{"compound": "BBr3 + HCl → BBr2Cl + HBr (gas-phase protonolysis)", "method": "CCSD(T)//ωB97X-D3(BJ)", "enthalpy of reaction at 298 K [kJ/mol]": -8.2}